r2SCAN ΔSCF on r2SCAN+rVV10 geometries run on (111) facet of In2O3 in the bixbyite structure, hydroxylated to 3.4 bridging OH per nm², surface In atom (bonded to 4 O, and to Cl of the adsorbate; 1.6 Å below the adsorbate-free surface's top heavy atom) beside reacted HfCl4 (split into Cl3Hf (on In and O) and Cl (on In)), coverage = 0.56/nm2 (remark: its lab check passed, but had no case like this; other products may be lower) finished: In 3d5/2 binding energy shift relative to the substrate peak = 0.55 eV, ΔBE_initial(In 3d5/2) vs. substrate peak = 0.51 eV, In 3d5/2 final-state shift vs. the substrate line = 0.04 eV
HSE06 ΔSCF on r2SCAN+rVV10 geometries run on pristine InP(110), surface In atom (bonded to 3 P, and to N of the adsorbate; 0.5 Å below the adsorbate-free surface's top heavy atom) beside intact adsorbed NH3, coverage = 0.68/nm2 (remark: its lab check passed, but had no case like this) finished: In 3d5/2 binding energy shift relative to the substrate peak = 0.04 eV
PBEsol ΔSCF on r2SCAN+rVV10 geometries run on amorphous InGaZnO4 surface at a coverage of 6.9 OH per nm², surface In atom (bonded to 4 O; 4.3 Å below the adsorbate-free surface's top heavy atom) beside the adsorbed product of the step O-H* + O-AlMe(OiPr)* → (O)2Al(OiPr)* + CH4 (earlier: AlMe2(OiPr) monomer binds at O-H and loses Me as CH4), coverage = 0.86/nm2 (remark: its lab check passed, but had no case like this; one small patch, and a learned potential made the glass; the surface is metastable, as it has a lower form; the product may have lower forms) finished: In 3d5/2 binding energy shift relative to the substrate peak = -0.06 eV